Calculated properties

Task: estimate the mBJ result for K$_{2}$ZnO$_{2}$ in I4/mmm (remark: doubtful).
Answer: hole conductivity effective mass (directional harmonic mean) 3.304 m_0